Simulation summary

crystal  symmetry  theory  G_Hill [GPa]  VRH-averaged elastic modulus E [GPa]  elastic stiffness coefficient c11 [GPa]  elastic stiffness coefficient c12 [GPa]  elastic stiffness coefficient c13 [GPa]  elastic stiffness coefficient c33 [GPa]
HfTa2V3C3  P3m1, trigonal  PET-OMat-S (machine-learned potential)  83.98  221.2  374.2  111.5  116.4  373.4